First-principles data

## δ′-NbN (P63/mmc), dilute Tc solute
r2SCAN meta-GGA results
enthalpy of solution of Tc substituting for Nb: 1.74 eV
E_sol(Tc_Nb) at the solubility limit: 1.74 eV
ΔV per Tc-for-Nb substitution: -1.7 Å3
Tc–vacancy binding energy for Tc on the Nb site: 0.27 eV